Simulation summary

[hybrid DFT (HSE06)] NiP2Y (space group I-4m2): calculated band gap = 0.0 eV
[r²SCAN+D3(BJ)-ATM] CsRu2As2 (space group I4/mmm), (101) surface, 3.9 Å film: calculated band gap = 0.0 eV
[HSE03] AlAsGa2Te3(010) surface (space group Cm), 8.2 Å thin film: calculated band gap = 1.7 eV
[hybrid DFT (HSE06)] GeSbTa (space group P4/nmm): calculated band gap = 0.0 eV
[HISS] HfMn2Nb(110) surface (space group Fm-3m), 8.7 Å thin film: calculated band gap = 0.0 eV
[hybrid DFT (HSE06)] Na2MnBr2Cl2 (space group Pmm2): calculated band gap = 4.8 eV
[hybrid DFT (HSE06)] Ge6V2W (space group C222): calculated band gap = 0.0 eV
[hybrid DFT (HSE06)] Nb2Ti3(001) surface (space group I4/mmm), 7.3 Å thin film: calculated band gap = 0.0 eV
[hybrid DFT (HSE06)] CaLaNiCu (space group Amm2), (110) surface, 5.7 Å film: calculated band gap = 0.0 eV
[HISS] NiAs-type cobalt monoantimonide(11-20) surface (space group P6_3/mmc), 3.8 Å thin film: calculated band gap = 0.0 eV
[hybrid DFT (HSE06)] BaSrCa2Zr2Ti2O12 (space group R3m): calculated band gap = 4.1 eV
[DFT (PBEsol)] Y3Al (space group Pm-3m), (111) surface, 8.2 Å film: calculated band gap = 0.0 eV